Formula, Space group, Functional, Result
LaZnGa2AlP4O, P6_3mc, DFT-PBEsol, magnetic moment 0.00 μB/atom
HgGa2Si6S2, P-3m1, "HSE06 with spin-orbit coupling where it matters, at 300 K", density-of-states mass of the electrons in HSE06 0.88 mₑ
BaCaZn2O4, P2_1/c, DFT-r2SCAN, bulk modulus 85 GPa
PbSnGeTe3, Cm, r²SCAN+rVV10, volume 31.4 Å³/atom